Sc2Ge2SeS4 [P3m1] was studied in LDA (remark: doubtful: the cell and its end members may not have kept one structure), where its E_mix (ref. Sc2Ge2Se5 and Sc2Ge2S5, both P-3m1) equals 13.50 meV per atom.
Sc2Ge2Se3S2 [P-3m1] was studied in PET-OMat-S (machine-learned potential) (remark: doubtful: it includes the strain energy of another functional's geometry), where its E_mix (ref. Sc2Ge2Se5 and Sc2Ge2S5, both P-3m1) equals 20.04 meV per atom.